At the r2SCAN level, Na3(HSO4)(SO4)·2H2O (space group P1) shows a computed lowest direct bandgap of 5.66 eV. According to r2SCAN, AuCrSe2 (space group P6_3/mmc) has a maximum on-site magnetic moment of 2.89 μB, a magnetic polarization J of 0.00 T and a ferromagnetic stabilization energy relative to the lowest competing magnetic order of -6 meV per magnetic atom.